Computed values

ScGaAl2N4 [P-42m] was studied in DFT-PBEsol, where its static dielectric constant equals 10.4.

yuanjiangite (AuSn) was studied in hybrid DFT (HSE06), where its density of states within about 0.2 eV of the Fermi level equals 0.320 states/eV per atom and its mean Fermi velocity equals 11.53 10⁵ m/s.